Simulation summary

We ran HSE06 (partly with r²SCAN force constants) + T-matrix and Boltzmann transport on an Au interstitial defect in InP (q = +1, no scattering by free electrons or holes) (remark: the same calculation in r2SCAN missed its lab check on dopants that give free carriers; the defect's scattering is probably a little low; rough, as an atom is too loosely held to be harmonic) and found that its defect concentration for a 10% reduction in lattice thermal conductivity at 300 K is 6.6e+17 per cm³ and its defect concentration for a 50% reduction in lattice thermal conductivity at 300 K is 1.3e+19 per cm³.
We ran r2SCAN meta-GGA on the vacancy–P complex (V(Ge)–P(Ge)) in zinc-blende Si0.5Ge0.5 (space group F-43m) (atomically ordered alloy, net magnetization 1 μB/cell (q = 0), 0 μB/cell (q = -1)) (remark: the same atoms are lower as another defect; it has rearranged away from the named sites; a lower electronic state was found; other motions may carry the capture; the carrier changes its orbital on the way; one vibration describes it poorly; from an extrapolated curve; such barriers missed their lab check, and real ones can be far lower) and found that its Marcus barrier for electron capture in charge state 0 is 0.08 eV.
When rock salt AlN with Mg on 25% of the cation sites and V on 12.5% of the cation sites (stress-free, one quasi-random Al30Mg12V6N48 cell) is calculated with DFT (PBEsol) (remark: the same calculation in r2SCAN+rVV10 missed its lab check), the relative energy with respect to the wurtzite phase is 51.3 meV per formula unit.
When an N atom (bonded to 2 C and Mo) of intact adsorbed Mo(NtBu)2(NMe2)2 on clean Ru(0001) (at a coverage of 0.63/nm²) is calculated with r²SCAN+rVV10 (remark: partly dissociated, with a bond stretched by over 18%), the N–C bond length is 1.45 Å, the N–Mo bond length is 2.00 Å and the height above the topmost non-hydrogen atom of the adsorbate-free surface is 3.5 Å.